When potassium calcium iodide (KCaI3) [R3c, no. 161] (carriers: both) is calculated with a calculation of masses (PBEsol's bands fitted to HSE06's, with spin-orbit coupling), the minimum vertical separation between the two lowest conduction bands near the CBM (HSE06) is 0.22 eV, the direction-averaged hole mass from HSE06 is 1.09 m0, the smallest eigenvalue of the HSE06 hole effective mass tensor is 0.66 m0, the largest principal hole effective mass (HSE06) is 1.60 m0, the m*_DOS,h (HSE06) is 0.98 m0 and the assured valence-band density of states effective mass at the HSE06 level is 0.98 m0. When strontium magnesium antimonide (SrMg5Sb4) [P-3m1, no. 164] (carriers: electrons) is calculated with a calculation of masses (PBEsol's bands fitted to HSE06's, without spin-orbit coupling), the minimum vertical separation between the two lowest conduction bands near the CBM (HSE06) is 0.41 eV. When zincite (zinc oxide) is calculated with DFT-HSE06 (remark: or more), the minimum vertical separation between the two lowest conduction bands near the CBM (HSE06) is 3.00 eV. When Ca5Sb2O2 [P4/mmm] (carriers: both) is calculated with a calculation of masses (PBEsol's bands fitted to HSE06's, with spin-orbit coupling only for holes), the minimum vertical separation between the two lowest conduction bands near the CBM (HSE06) is 0.34 eV, the direction-averaged hole mass from HSE06 is 0.30 m0, the smallest eigenvalue of the HSE06 hole effective mass tensor is 0.23 m0, the largest principal hole effective mass (HSE06) is 0.87 m0, the m*_DOS,h (HSE06) is 0.33 m0 and the assured valence-band density of states effective mass at the HSE06 level is 0.33 m0. When Si3P2 [Imma, no. 74] (carriers: both) is calculated with a calculation of masses (PBEsol's bands fitted to HSE06's, without spin-orbit coupling), the minimum vertical separation between the two lowest conduction bands near the CBM (HSE06) is 0.40 eV. We ran a calculation of masses (PBEsol's bands fitted to HSE06's, with spin-orbit coupling) on Mg6SbPN2 [P4/mmm, no. 123] (carriers: both) and found that its minimum vertical separation between the two lowest conduction bands near the CBM (HSE06) is 0.00 eV, its direction-averaged hole mass from HSE06 is 0.27 m0, its smallest eigenvalue of the HSE06 hole effective mass tensor is 0.12 m0, its largest principal hole effective mass (HSE06) is 0.68 m0, its m*_DOS,h (HSE06) is 0.34 m0 and its assured valence-band density of states effective mass at the HSE06 level is 0.34 m0. When 3R-zirconium dichloride [R3m, no. 160] is calculated with a calculation of masses (PBEsol's bands fitted to HSE06's, with spin-orbit coupling), the minimum vertical separation between the two lowest conduction bands near the CBM (HSE06) is 0.87 eV. When rubidium dichloroiodide (RbICl2) [R-3m, no. 166] (carriers: both) is calculated with a calculation of masses (PBEsol's bands fitted to HSE06's, with spin-orbit coupling), the minimum vertical separation between the two lowest conduction bands near the CBM (HSE06) is 3.00 eV, the direction-averaged hole mass from HSE06 is 2.01 m0, the smallest eigenvalue of the HSE06 hole effective mass tensor is 1.02 m0, the largest principal hole effective mass (HSE06) is 3.91 m0, the m*_DOS,h (HSE06) is 2.98 m0 and the assured valence-band density of states effective mass at the HSE06 level is 2.53 m0. When Ba2HfSnO6 [Fm-3m] (carriers: electrons) is calculated with a calculation of masses (PBEsol's bands fitted to HSE06's, without spin-orbit coupling), the minimum vertical separation between the two lowest conduction bands near the CBM (HSE06) is 0.50 eV. We ran a calculation of masses (PBEsol's bands fitted to HSE06's, with spin-orbit coupling) on Ag2InAlTe4 [I-4] (carriers: electrons) and found that its minimum vertical separation between the two lowest conduction bands near the CBM (HSE06) is 1.19 eV. We ran a calculation of masses (PBEsol's bands fitted to HSE06's, without spin-orbit coupling) on KNbS2 [P63/mmc] (carriers: electrons) and found that its minimum vertical separation between the two lowest conduction bands near the CBM (HSE06) is 0.00 eV. We ran a calculation of masses (PBEsol's bands fitted to HSE06's, without spin-orbit coupling) on magnesium nickel hydride (Mg2NiH4) [I4_1/a, no. 88] (carriers: electrons) and found that its minimum vertical separation between the two lowest conduction bands near the CBM (HSE06) is 0.00 eV. We ran a calculation of masses (PBEsol's bands fitted to HSE06's, without spin-orbit coupling) on calcium magnesium nickel hydride (CaMgNiH4) [P2_13, no. 198] (carriers: electrons) and found that its minimum vertical separation between the two lowest conduction bands near the CBM (HSE06) is 0.00 eV and its limited electron density-of-states effective mass (HSE06) is 6.99 m0.